orthorhombic ordered Hf$_{0.5}$Ti$_{0.5}$Ge$_{2}$ [Amm2, No. 38], under biaxial strain of +1.2% in the (001) plane; HSE06; calculated band gap: 0.00 eV
trigonal NbTa$_{4}$TiC$_{6}$ [P3m1, No. 156]; rMS-RPBEl; calculated band gap: 0.00 eV
TaRuCoAl [P4mm]; PBEsol+DMFT; calculated band gap: 0.00 eV
monoclinic ordered Mg$_{0.2}$Cd$_{0.8}$Te$_{0.4}$S$_{0.6}$ [Cm, No. 8]; HSE06; calculated band gap: 1.63 eV